Simulation summary

Crystal & Case & Theory & Remark & Result \\
\hline
amorphous GeSe2 & reaction Se-Se + H2 → Se-H + H-Se of one molecule with one Se-Se bond, at one 2.31 Å bond picked for a low transition state and for a low product, with the attacked Se bonded to 1 Se and 1 Ge, and the leaving Se to 1 Se and 1 Ge at an angle of 100° to the bond & PBE0-D3(BJ) on r²SCAN+rVV10 geometries & barely checked against measurements; a learned potential made the glass; other bonds change too; probably about 0.2 eV too low, to judge by coupled cluster on molecules; the highest of 2 saddles; a higher saddle may lie on the way & energy of the transition state with respect to the separated reactants (free molecule and glass) 1.12 eV; transition-state energy above the molecule's lowest state beside the bond 1.26 eV \\
borophosphosilicate glass with three B and two P to 14 Si (modelled as Si28B6P4O75) & reaction Si-O + HCl → Si-Cl + H-O of one molecule with one Si-O bond, lowest found in a search over such bonds & r²SCAN on r²SCAN+rVV10 geometries & barely checked against measurements; the glass is a bond-switching model; probably about 0.2 eV too low, to judge by coupled cluster on molecules; a higher saddle may lie on the way & energy of the transition state with respect to the separated reactants (free molecule and glass) 1.03 eV \\
amorphous SiOCN containing 11 atomic percent hydrogen (modeled as Si40O40N18C10H14) & reaction Si-O + H2S → Si-SH + H-O of one molecule with one Si-O bond, lowest among the bonds of this kind examined & r²SCAN on r²SCAN+rVV10 geometries & barely checked against measurements; the glass is a bond-switching model; probably about 0.2 eV too low, to judge by coupled cluster on molecules & energy of the transition state with respect to the separated reactants (free molecule and glass) 1.25 eV \\
amorphous Si46N32C26H28 (SiCN:H, [H] = 21 at.%) & reaction Si-H + HCl → Si-Cl + H2 of one molecule with one Si-H bond, Si–H 1.49 Å, one bond taken as typical, target Si bearing 1 H, 1 N and 2 C, outgoing H linked to 1 Si & rev-vdW-DF2 on r²SCAN+rVV10 geometries & barely checked against measurements; the glass is a bond-switching model; other bonds change too; this glass's gap and easiest reactions may be those of defects; probably about 0.2 eV too low, to judge by coupled cluster on molecules & energy of the transition state with respect to the separated reactants (free molecule and glass) 1.16 eV; transition-state energy above the molecule's lowest state beside the bond 0.51 eV \\
alpha-cristobalite SiO2 (101) surface, single silanol coverage 4.9 /nm² & reaction O-Co(C5H5)* + NH3 → O-Co(NH2)* + CpH (co-reactant's ligand exchange; following O-H* + CoCp2 → O-Co(C5H5)* + CpH; the grafted Co is bonded to one O and one OH of the surface), in-plane supercell area 1.63 nm² & HSE06-D3(BJ)//r²SCAN+rVV10 & r2SCAN+rVV10 missed its lab check on barriers; a spin crossing wasn't calculated; its electronic state is in doubt; the reference surface isn't in its lowest form & transition state energy with respect to the isolated reactants 0.69 eV \\
TiO2 glass & reaction Ti-O + H2S → Ti-SH + H-O of one molecule with one Ti-O bond, attack on the Ti of an TiO6 unit at one 1.88 Å bond chosen for a low saddle point, leaving O shared by 3 Ti at 94° and 131° to that bond & r²SCAN on r²SCAN+rVV10 geometries & barely checked against measurements; a learned potential made the glass; other bonds change too; probably about 0.2 eV too low, to judge by coupled cluster on molecules; the search is unsure in glasses with a metal; the attacked bond doesn't fully break; includes a lasting rearrangement of the glass; a higher saddle may lie on the way & energy of the transition state with respect to the separated reactants (free molecule and glass) 1.23 eV \\
amorphous GeSe & reaction Ge-Ge + NH3 → Ge-NH2 + H-Ge of one molecule with one Ge-Ge bond, mean over 3 typical bonds & rev-vdW-DF2 on r²SCAN+rVV10 geometries & barely checked against measurements; a learned potential made the glass; probably about 0.2 eV too low, to judge by coupled cluster on molecules; many such bonds gave no path; at some sites the attacked bond doesn't fully break; at some sites it includes a lasting rearrangement of the glass & energy of the transition state with respect to the separated reactants (free molecule and glass) 2.27 eV \\
amorphous SiBCN containing 8 atomic percent hydrogen (modeled as Si28B24N54C8H10) & reaction B-N + CH3OH → B-OCH3 + H-N of one molecule with one B-N bond, single site chosen for low TS energy: bond length 1.46 Å, attacked B bound to 2 N and 1 C, leaving N bound to 1 B and 2 Si at 109° and 114° to the reacting bond & r²SCAN+rVV10 & barely checked against measurements; the glass is a bond-switching model; this glass's gap and easiest reactions may be those of defects; probably about 0.2 eV too low, to judge by coupled cluster on molecules; the attacked bond doesn't fully break & energy of the transition state with respect to the separated reactants (free molecule and glass) 0.00 eV; transition-state energy above the molecule's lowest state beside the bond 0.74 eV \\
amorphous GeS2 & reaction Ge-S + HCl → Ge-Cl + H-S of one molecule with one Ge-S bond, at one 2.35 Å bond picked for a low transition state, with the attacked Ge bonded to 2 S, and the leaving S to 2 Ge at an angle of 83° to the bond & r²SCAN+rVV10 & barely checked against measurements; a learned potential made the glass; probably about 0.2 eV too low, to judge by coupled cluster on molecules; the attacked bond doesn't fully break & energy of the transition state with respect to the separated reactants (free molecule and glass) -0.12 eV \\
amorphous Y2Si2O7 & reaction Si-O + HF → Si-F + H-O of one molecule with one Si-O bond, at one 1.57 Å bond picked for a low transition state, with the attacked Si bonded to 4 O, and the leaving O to 1 Si and 2 Y at angles of 125° and 140° to the bond & r²SCAN+rVV10 & barely checked against measurements; a learned potential made the glass; other bonds change too; probably about 0.2 eV too low, to judge by coupled cluster on molecules; the search is unsure in glasses with a metal; the highest of 2 saddles; the attacked bond doesn't fully break & energy of the transition state with respect to the separated reactants (free molecule and glass) -0.04 eV \\
Zr2Al2O7 glass & reaction Al-O + H2 → Al-H + H-O of one molecule with one Al-O bond, one site chosen for a low-lying TS, bond length 1.86 Å, attacked Al neighbors: 5 O, leaving O neighbors: 2 Al + 2 Zr, angles to the bond: 90°, 132°, 140° & rev-vdW-DF2 on r²SCAN+rVV10 geometries & barely checked against measurements; a learned potential made the glass; probably about 0.2 eV too low, to judge by coupled cluster on molecules; the search is unsure in glasses with a metal & energy of the transition state with respect to the separated reactants (free molecule and glass) 1.31 eV; transition-state energy above the molecule's lowest state beside the bond 0.29 eV \\
hydrogenated a-C containing 36 atom % H (C96H54 supercell) & reaction C=C + HBr → C(Br)-CH of one molecule with one C=C bond, at one 1.34 Å bond picked for a low transition state, with the attacked C bonded to 3 C, and the double bond's other C to 1 H and 2 C at angles of 119° and 126° to the bond & r²SCAN+rVV10 & barely checked against measurements; the glass is a bond-switching model; probably about 0.2 eV too low, to judge by coupled cluster on molecules & energy of the transition state with respect to the separated reactants (free molecule and glass) 0.43 eV \\
FSG (SiOF) with 7 at.% F (modeled as Si36F8O68) & reaction Si-O + HBr → Si-Br + H-O of one molecule with one Si-O bond, lowest among the bonds of this kind examined & r²SCAN+rVV10 & barely checked against measurements; the glass is a bond-switching model; probably about 0.2 eV too low, to judge by coupled cluster on molecules & energy of the transition state with respect to the separated reactants (free molecule and glass) 0.95 eV \\
Hf2Si2O5N2 glass & reaction Hf-O + H2 → Hf-H + H-O of one molecule with one Hf-O bond, attack on the Hf of an HfO6 unit at one 2.21 Å bond chosen for a low saddle point, leaving O shared by 3 Hf at 99° and 137° to that bond & rev-vdW-DF2 on r²SCAN+rVV10 geometries & barely checked against measurements; a learned potential made the glass; other bonds change too; probably about 0.2 eV too low, to judge by coupled cluster on molecules; the search is unsure in glasses with a metal; the attacked bond doesn't fully break; a higher saddle may lie on the way & energy of the transition state with respect to the separated reactants (free molecule and glass) 0.78 eV; transition-state energy above the molecule's lowest state beside the bond 0.94 eV \\
hydroxylated m-HfO2(-111) (2.3 terminal OH nm⁻², 2.3 bridging OH nm⁻²) & reaction O-H* + SiH2(NHtBu)2 → O-SiH2(NHtBu)* + tBuNH2 (first ligand exchange), A_cell = 1.31 nm² & RPBE//r²SCAN+rVV10 & r2SCAN+rVV10 missed its lab check on barriers; the saddle may be that of another motion & ETS relative to the separated reactants 1.27 eV; reverse Ea, largest rise from a local minimum to a saddle along the reverse path 0.80 eV \\
GeO2 glass & reaction Ge-O + HCl → Ge-Cl + H-O of one molecule with one Ge-O bond, mean from a sample of 3 typical bonds & r²SCAN+rVV10 & barely checked against measurements; a learned potential made the glass; probably about 0.2 eV too low, to judge by coupled cluster on molecules; at some sites the attacked bond doesn't fully break; a higher saddle may lie on the way; at some sites a higher saddle may lie on the way & energy of the transition state with respect to the separated reactants (free molecule and glass) 0.61 eV; transition-state energy above the molecule's lowest state beside the bond 0.94 eV \\
hydrogen-free silicon oxycarbide glass with 9 atomic percent carbon (simulated as Si42C10O64) & reaction Si-C + CH3OH → Si-OCH3 + H-C of one molecule with one Si-C bond, at one 2.05 Å Si–C bond selected for a low transition-state energy, attacked Si coordinated by 2 O and 2 C, leaving C by 4 Si at 100°, 101° and 113° to that bond & r²SCAN+rVV10 & barely checked against measurements; the glass is a bond-switching model; probably about 0.2 eV too low, to judge by coupled cluster on molecules & energy of the transition state with respect to the separated reactants (free molecule and glass) 0.18 eV; transition-state energy above the molecule's lowest state beside the bond 0.73 eV \\
β-Si3N4(0001) with surface group densities of 6.0 nm⁻² for NH2 and 6.0 nm⁻² for NH & etch step (*N)2(*NH)Si(SH) + HF(g) + H2O(g) → (*N)2SiF(SH) + *NH2 + H2O(g) (HF breaking the Si-N back bond (to *NH), with H2O as the proton's relay), A_cell = 1.50 nm² & HSE06-D3(BJ)//r²SCAN+rVV10 with a ωB97M-V cluster correction & r2SCAN+rVV10 missed its lab check on barriers; a higher saddle may lie on the way; the path runs on past a lower adduct & barrier height relative to the separated reactants 0.93 eV; Ea,rev (from an intermediate) 1.25 eV \\
ZrSiO4 glass & reaction Si-O + H2 → Si-H + H-O of one molecule with one Si-O bond, one site chosen for a low-lying TS, bond length 1.61 Å, attacked Si neighbors: 4 O, leaving O neighbors: 1 Si + 1 Zr, Si–O–Zr angle: 126° & rev-vdW-DF2 on r²SCAN+rVV10 geometries & barely checked against measurements; a learned potential made the glass; other bonds change too; probably about 0.2 eV too low, to judge by coupled cluster on molecules; the search is unsure in glasses with a metal; the attacked bond doesn't fully break & energy of the transition state with respect to the separated reactants (free molecule and glass) 1.36 eV; transition-state energy above the molecule's lowest state beside the bond 1.35 eV \\
Nb2O5 glass & reaction Nb-O + H2 → Nb-H + H-O of one molecule with one Nb-O bond, attack on the Nb of an NbO6 unit at one 3.99 Å bond chosen for a low saddle point, leaving O shared by 2 Nb at 55° and 167° to that bond & r²SCAN+rVV10 & barely checked against measurements; a learned potential made the glass; other bonds change too; probably about 0.2 eV too low, to judge by coupled cluster on molecules; the search is unsure in glasses with a metal; reducing the cations instead may be far more favourable; the attacked bond doesn't fully break; counted from a lower form of the glass & energy of the transition state with respect to the separated reactants (free molecule and glass) 0.63 eV \\
Si40O70 model of amorphous SiOₓ with x = 1.75 & reaction Si-O + HBr → Si-Br + H-O of one molecule with one Si-O bond, for a single 1.63 Å bond selected for its low transition-state energy, attacked Si coordinated by 3 O and 1 Si, leaving O by 2 Si, Si–O–Si angle 129° & rev-vdW-DF2 on r²SCAN+rVV10 geometries & barely checked against measurements; the glass is a bond-switching model; probably about 0.2 eV too low, to judge by coupled cluster on molecules; the highest of 2 saddles & energy of the transition state with respect to the separated reactants (free molecule and glass) 0.66 eV; transition-state energy above the molecule's lowest state beside the bond 1.02 eV \\
amorphous Si4O5N2 & reaction Si-O + HBr → Si-Br + H-O of one molecule with one Si-O bond, mean over 3 typical bonds & PBE0-D3(BJ) on r²SCAN+rVV10 geometries & barely checked against measurements; a learned potential made the glass; probably about 0.2 eV too low, to judge by coupled cluster on molecules; at some sites the attacked bond doesn't fully break & energy of the transition state with respect to the separated reactants (free molecule and glass) 2.14 eV; transition-state energy above the molecule's lowest state beside the bond 0.82 eV \\
amorphous SiC:H with a hydrogen content of 42 at.% (simulation cell Si40C44H60) & reaction Si-CH3 + HBr → Si-Br + CH4 of one molecule with one Si-CH3 bond, single Si–C bond (1.87 Å) selected for a low-lying transition state, with the Si under attack coordinated by 1 H + 3 C and the leaving C coordinated by 3 H + 1 Si, angles to the bond 107°, 112° and 114° & r²SCAN+rVV10 & barely checked against measurements; the glass is a bond-switching model; probably about 0.2 eV too low, to judge by coupled cluster on molecules; a higher saddle may lie on the way & energy of the transition state with respect to the separated reactants (free molecule and glass) 0.75 eV; transition-state energy above the molecule's lowest state beside the bond 0.69 eV \\
borosilicate glass (BSG) with 4 B atoms per 15 Si atoms (Si30B8O72 cell) & reaction Si-O + HCl → Si-Cl + H-O of one molecule with one Si-O bond, mean from a sample of 3 typical bonds & r²SCAN+rVV10 & barely checked against measurements; the glass is a bond-switching model; probably about 0.2 eV too low, to judge by coupled cluster on molecules & energy of the transition state with respect to the separated reactants (free molecule and glass) 1.51 eV; transition-state energy above the molecule's lowest state beside the bond 1.60 eV \\